Simulation summary

CuBaSeF (space group P4/nmm) by r2SCAN0 => energy of formation -2.4 eV per atom
SbSBr (space group Pnma) by DFT-PBE => energy of formation -0.4 eV per atom
Magnéli phase V5O9 by PBE+D3 => energy of formation -2.3 eV per atom [experiment: formation enthalpy -3380.4 kJ/mol (298 K)]
tetragonal InTlTe2 by r2SCAN+rVV10, corrected for spin-orbit coupling => energy of formation -0.4 eV per atom